Computed values

Calculations on an In atom (neighbours O at 2.16, 2.18, 2.23 and 2.24 Å; H at 1.85 Å; nearest metal Ga at 3.16 Å; 1.85 Å from the defect) at interstitial H (charge -1; as H on metal; nearest metals In at 1.8 Å, In at 1.9 Å, Ga at 3.1 Å, Ga at 3.2 Å and Zn at 3.4 Å) in am-InGaZnO4 with r2SCAN ΔSCF (remark: not checked against measurements; a learned potential made the glass; usually not the lowest form at this charge; includes a lasting rearrangement of the glass; without the cell's charged background, about 0.2 eV higher per unit of positive charge) yield a ΔBE(In 3d) relative to the In mean in the defect-free film of 0.09 eV.